optB88-vdW//r2SCAN+rVV10 run on pristine TiN(100), reaction RuCpEt(CO)2 → C9H9O2Ru* + H* (by C-H scission, with the H going to the surface's N; RuCpEt(CO)2 = dicarbonyl(cyclopentadienyl)(ethyl)ruthenium), 1.16 nm² cell (remark: r2SCAN+rVV10 missed its lab check on barriers) finished: E_a from the adsorbed state = 1.52 eV, ΔE‡ relative to the separated reactants = 0.00 eV
transition-state theory on optB88-vdW//r2SCAN+rVV10 run on amorphous SiO2 surface bearing 4.1 OH groups per nm², reaction O-H* + Ta(NtBu)(NMe2)3 → O-Ta(NHtBu)(NMe2)3* (Ta(NtBu)(NMe2)3 = (tert-butylimido)tris(dimethylamido)tantalum) at a full inhibitor layer of (dimethylamino)trimethylsilane (bound by SiMe3(NMe2) + H* → SiC3H9* + C2H7N; 2.8 per nm²), 1.45 nm² cell, gas at 10 Pa (remark: not checked against measurements; one patch of a glass that a learned potential made; the product can fall back, so it assumes a further step that takes 1 s; the slab has a lower form; with estimated vibrations) finished: log10(net TOF / s⁻¹) at 150 °C, without competing reactions = -29.6, log10(net TOF / s⁻¹) at 250 °C, without competing reactions = -27.3, log10(net TOF / s⁻¹) at 350 °C, without competing reactions = -25.7
transition-state theory on r2SCAN+rVV10 run on clean (110) facet of W, MoCl5 adsorbed on a full inhibitor layer of butanethiol (bound by BuSH → C4H9S* + ½ H2; 6.1 per nm²), 1.48 nm² cell, gas at 10 Pa (remark: not checked against measurements; each molecule is taken to wait as the bound ion; the adsorbed precursor is ionized, so this holds only at about one per cell; with estimated vibrations) finished: log10 of the fractional coverage of physisorbed or chemisorbed intact molecules in equilibrium with the gas at 400 °C, not counting reactions = -1.7
transition-state theory on optB88-vdW//r2SCAN+rVV10 run on amorphous HfO2 with 6.7 OH per nm², reaction O-H* + Hf(NMe2)4 → O-Hf(NMe2)3* + HNMe2 (Hf(NMe2)4 = tetrakis(dimethylamido)hafnium) at a full inhibitor layer of imidazole (bound by imidazole + OH* → C3H3N2* + H2O; 3.3 per nm²), 1.19 nm² cell, gas at 10 Pa (remark: not checked against measurements; one patch of a glass that a learned potential made; with estimated vibrations) finished: log k_b (base 10, backward reaction, s⁻¹) at 250 °C = 12.6, log10 of the reactive sticking coefficient at 250 °C = 0.0
rev-vdW-DF2//r2SCAN+rVV10 run on clean (111) facet of Cu, reaction C4H7O2* + H2O → nPrCOOH + OH* at a full inhibitor layer of butanoic acid (bound by nPrCOOH → C4H7O2* + ½ H2; 6.1 per nm²), 1.48 nm² cell (remark: r2SCAN+rVV10 missed its lab check on layers' densities and losses) finished: ΔE_r for forming the adsorbed products from the non-interacting reactants = -0.04 eV, reaction energy including product desorption, relative to the separated reactants = 0.73 eV, ΔE_r for non-interacting reactants going to non-interacting products, with the surface annealed = 0.22 eV, reaction energy for desorption of the gaseous product = 0.77 eV
r2SCAN+rVV10 run on clean (0001) facet of Ru, reaction [C3H5O]* + Ru(tmm)(CO)3 → [C3H5O]Ru(tmm)(CO)2* + CO (Ru(tmm)(CO)3 = tricarbonyl(trimethylenemethane)ruthenium) at a full inhibitor layer of acetone (bound by acetone → C3H5O* + ½ H2; 4.4 per nm²), less one molecule per cell,, 1.57 nm² cell (remark: not checked against measurements; a product has no bond to the surface, and might desorb) finished: ΔE_r for forming the adsorbed products from the non-interacting reactants = -0.27 eV, reaction energy including product desorption, relative to the separated reactants = 1.26 eV
r2SCAN+rVV10 run on clean (110) facet of Mo, reaction Si(NCO)4 → Si(NCO)3* + NCO* at a full inhibitor layer of aniline (bound by aniline → C6H6N* + ½ H2; 2.6 per nm²), 1.54 nm² cell (remark: an unconfirmed saddle) finished: Si–N distance of the forming or breaking bond in the activated complex = 2.32 angstrom, N–Mo distance of the forming or breaking bond in the activated complex = 2.14 angstrom
transition-state theory on rev-vdW-DF2//r2SCAN+rVV10 run on clean (111) facet of Pt, reaction C6H17N2Si* → CH2* + C5H15N2Si* at a full inhibitor layer of bis(dimethylamino)dimethylsilane (bound by SiMe2(NMe2)2 → SiC6H17N2* + ½ H2; 1.2 per nm²), 1.67 nm² cell (remark: r2SCAN+rVV10 missed its lab check on layers' densities and losses; faster ways of decomposing weren't searched; the product can fall back, so it assumes a further step that takes 1 s; the products may lie far above their lowest places; with estimated vibrations) finished: log10(net TOF / s⁻¹) at 150 °C, without competing reactions = -0.4, log10(net TOF / s⁻¹) at 250 °C, without competing reactions = 0.5, log10(net TOF / s⁻¹) at 350 °C, without competing reactions = 0.4, log10(net TOF / s⁻¹) at 450 °C, without competing reactions = 0.4
rev-vdW-DF2//r2SCAN+rVV10 run on amorphous MoO3 surface bearing 4.1 OH groups per square nanometer, a model of the native oxide on Mo metal, bis(ethylcyclopentadienyl)ruthenium adsorbed on a full inhibitor layer of acetic acid (bound by AcOH + OH* → C2H3O2* + H2O; 4.1 per nm²), less one molecule per cell,, 1.46 nm² cell (remark: not checked against measurements; a structure isn't fully relaxed; one patch of a glass that a learned potential made; the reference layer relaxed to a lower form) finished: energy change on adsorption of the intact molecule (negative if bound) = -0.66 eV
transition-state theory on ωB97M-V//r2SCAN+rVV10 run on amorphous Al2O3 with 7.2 OH per nm², reaction O-H* + MoO2Cl2 → O-MoO2Cl* + HCl at a full inhibitor layer of butylsilane (bound by SiH3(nBu) + H* → SiC4H11* + H2; 2.7 per nm²), less one molecule per cell,, 1.11 nm² cell, gas at 10 Pa (remark: not checked against measurements; a higher saddle may lie on the way; an unconfirmed saddle; one patch of a glass that a learned potential made; the separated products may be too high; the slab has a lower form; with estimated vibrations) finished: log10(net TOF / s⁻¹) at 250 °C, without competing reactions = 2.1, log10(net TOF / s⁻¹) at 400 °C, without competing reactions = 1.4, log10(net TOF / s⁻¹) at 550 °C, without competing reactions = 0.9
transition-state theory on optB88-vdW//r2SCAN+rVV10 run on non-crystalline Si3N4 with 4.3 surface NH2 and 4.3 surface NH per square nanometer, reaction C8H18O3P* + H* → C8H18 + HO3P* at a full inhibitor layer of octylphosphonic acid (bound by OctPO3H2 + NH2* → PC8H18O3* + NH3; 4.3 per nm²), 1.16 nm² cell (remark: r2SCAN+rVV10 missed its lab check on layers' densities and losses; its edge-sharing tetrahedra may be unusually reactive; one patch of a glass that a learned potential made; the slab has a lower form) finished: Arrhenius activation energy in the forward direction at 250 °C = 2.65 eV, log10[k₊ (s⁻¹)] for the forward reaction at 250 °C = -11.9
transition-state theory on r2SCAN+rVV10 run on H-terminated Si(100)-(2×1), one H per surface dimer atom, reaction MoO2(acac)2 → MoC10H14O5* + O* (MoO2(acac)2 = bis(acetylacetonato)dioxomolybdenum), 2.36 nm² cell, gas at 10 Pa (remark: this method missed its lab check on sticking probabilities; other bonds change too) finished: log k_b (base 10, backward reaction, s⁻¹) at 250 °C = -0.6
optB88-vdW//r2SCAN+rVV10 run on native oxide of Co metal (wurtzite CoO(0001) model, 5.7 bridging OH groups per nm²), reaction Mo(C6H6)2 → Mo(C6H6)* + C6H6, 1.40 nm² cell (remark: r2SCAN+rVV10 missed its lab check on barriers; a lower path may exist; this method nearly closes the oxide's gap) finished: E_a from the adsorbed state = 0.80 eV
optB88-vdW//r2SCAN+rVV10 run on a-WO3 with 4.1 OH/nm² (W native oxide model), reaction [C2H5O]* + MoCl5 → Cl* + [C2H5O]MoCl4 at a full inhibitor layer of ethanol (bound by EtOH + OH* → C2H5O* + H2O; 3.4 per nm²), less one molecule per cell,, 1.46 nm² cell (remark: not checked against measurements; a higher saddle may lie on the way; a lower path may exist; an unconfirmed saddle; one patch of a glass that a learned potential made) finished: ΔE‡ relative to the separated reactants = 0.62 eV, E_a from the adsorbed state = 1.74 eV